Calculated properties

Y3InIr4O14 (R-3m) / DFT (r2SCAN) / calculated band gap 0.0 eV